{"compound": "clean Si0.5Ge0.5(001)-(2×1) with ain-plane = a_Si (ε = −2.0%)", "system": "reaction SiH4(g) → SiH3* + H* (dissociative adsorption) at the two atoms of one dimer (bare Si and bare Si), A = 2.36 nm² per surface cell", "method": "r2SCAN+rVV10", "remark": "one random arrangement of the alloy", "ZPE correction to the activation barrier, relative to the adsorbed state [eV]": -0.03, "ZPE correction to the transition state energy, referenced to the separated reactants [eV]": 0.02, "change in the pre-reaction adsorption energy on including ZPE [eV]": 0.04, "ZPE contribution to the overall reaction energy, from the separated reactants to the product [eV]": 0.06}
{"compound": "α-cristobalite SiO2(101) with a single-silanol density of 4.9 nm⁻²", "system": "reaction O-H* + SiMe3(NHSiMe3) → O-SiMe2(NHSiMe3)* + CH4 (first ligand exchange), in-plane supercell area of 1.63 nm²", "method": "r2SCAN+rVV10", "ZPE correction to the activation energy relative to the adsorbed state [eV]": -0.07, "ZPE correction to the TS energy (relative to separated reactants) [eV]": -0.04, "vibrational zero-point contribution to the adsorption energy ΔE_ads in the pre-reaction complex [eV]": 0.04, "vibrational zero-point energy of the separated products relative to the separated reactants [eV]": -0.01}
{"compound": "(2×1)-reconstructed Si(100) surface with each dimer atom capped by a single Cl", "system": "etch step (*Si)2CCl2 + HCl(g) → (*Si)CHCl2 + *SiCl (HCl breaking the C-Si back bond; once the site has reacted with 1 Cl2; C in place of the reacting Si atom), simulation cell of 1.18 nm²", "method": "r2SCAN+rVV10", "remark": "includes the strain of a crowded layer", "zero-point energy correction to the barrier relative to the adsorbed reactant [eV]": -0.05, "zero-point energy correction to the TS energy with respect to the isolated reactants [eV]": -0.04, "ZPE(adsorbed reactant state) − ZPE(separated reactants) [eV]": 0.01, "ZPE(product) − ZPE(separated reactants) [eV]": 0.19}
{"compound": "ScF3(100) at its fivefold site", "system": "ligand transfer F* + HCl → Cl* + HF, which hands Cl to a top Sc atom (originally bonded to 5 F), 1.62 nm² cell", "method": "r2SCAN+rVV10", "remark": "the saddle covers only a later part of the step; the saddle may be that of another motion", "zero-point vibrational energy correction to the reaction barrier from the path's starting geometry [eV]": 0.05, "ZPE correction to the transition-state energy (vs. separated reactants) [eV]": 0.10}
{"compound": "clean Ir(111) slab", "system": "etch step CCl4(g) → CCl (on 1 Ir) + Cl (on 1 Ir) + 2 Cl (each on 3 Ir) (CCl4 breaking its C-Cl bond), surface area of 1.02 nm² per cell", "method": "r2SCAN+rVV10", "remark": "a structure isn't fully relaxed", "ZPE correction to the activation energy from the adsorbed state [eV]": -0.03, "ZPE correction to the transition-state energy (vs. separated reactants) [eV]": -0.03}
{"compound": "HfF4 surface with (100) orientation", "system": "ligand transfer F* + TiCl4 → Cl* + TiFCl3, which hands Cl to a top Hf atom (originally bonded to 6 F), surface area of 1.52 nm² per cell", "method": "r2SCAN+rVV10", "remark": "the saddle may be that of another motion", "ZPE correction to the activation energy from the adsorbed state [eV]": -0.01, "ZPE correction to the transition-state energy (vs. separated reactants) [eV]": 0.03}
{"compound": "β-phase Si3N4(0001) with mixed surface termination, 6.0 NH2 plus 6.0 NH per nm²", "system": "etch step (*N)2(*NH)SiF + H2O(g) → (*N)2SiF(OH)···*NH2 (H2O adding across the Si-N back bond (to *NH)), surface area of 1.50 nm² per cell", "method": "r2SCAN+rVV10", "ZPE correction to the activation energy from the adsorbed state [eV]": -0.07, "ZPE correction to the transition-state energy (vs. separated reactants) [eV]": 0.01, "ZPE contribution to the adsorption energy of the unreacted adsorbed state [eV]": 0.07, "ZPE(product) − ZPE(separated reactants) [eV]": 0.16}
{"compound": "bare GaN(10-10)", "system": "reaction Ge (adatom) + Ga (top layer) → Ge (top layer) + Ga (adatom) (an adatom's exchange into the top layer), A = 1.32 nm² per surface cell", "method": "r2SCAN+rVV10", "zero-point vibrational energy correction to the barrier height [eV]": -0.02, "ZPE(final state) − ZPE(initial state) [eV]": 0.00}
{"compound": "monolayer MoS2", "system": "etch step Cl2(g) → Cl (held as an anion, near the surface but with no covalent bond to it) + Cl (on 1 S) (Cl2 breaking its Cl-Cl bond), surface area of 1.40 nm² per cell", "method": "r2SCAN+rVV10", "ZPE correction to the activation energy from the adsorbed state [eV]": -0.01, "ZPE correction to the transition-state energy (vs. separated reactants) [eV]": 0.00, "ZPE contribution to the adsorption energy of the unreacted adsorbed state [eV]": 0.01, "ZPE(product) − ZPE(separated reactants) [eV]": 0.01}
{"compound": "hydroxylated anatase TiO2(001), with 4.7 terminal OH per nm²", "system": "reaction O-H* + Ti(OiPr)4 → O-Ti(OiPr)3* + iPrOH (first ligand exchange), 1.28 nm² cell", "method": "r2SCAN+rVV10", "ZPE correction to the activation barrier, relative to the adsorbed state [eV]": -0.08, "ZPE correction to the transition state energy, referenced to the separated reactants [eV]": -0.08, "change in the pre-reaction adsorption energy on including ZPE [eV]": 0.00, "zero-point vibrational contribution to the energy of reaction, from isolated reactants to isolated products [eV]": -0.01}
{"compound": "otherwise H-passivated Ge(110) surface", "system": "reaction Si2H5* → SiH* + SiH4(g) (elimination from an adsorbed fragment; the group's SiH3 leaves with one of its own H atoms) at two bonded surface atoms (Ge-Si2H5 and Ge-H), A = 1.36 nm² per surface cell", "method": "r2SCAN+rVV10", "zero-point vibrational energy correction to the barrier height [eV]": -0.04, "zero-point correction to ΔE_rxn, to the separated products [eV]": -0.07}
{"compound": "Rh(111) + 1.0 Br nm⁻² (terrace)", "system": "etch step *RhBr + *Br → RhBr2(g) (the Rh is an adatom, and takes Br from the terrace), surface area of 0.99 nm² per cell", "method": "r2SCAN+rVV10", "remark": "r2SCAN+rVV10's magnetism here may be an artefact; the saddle may be that of another motion", "ΔE_ZPE for the activation barrier [eV]": -0.01}